Q: What does r2SCAN meta-GGA give for WNiRu (P-6m2)?
A: The magnetization M is 0.00 μB per atom.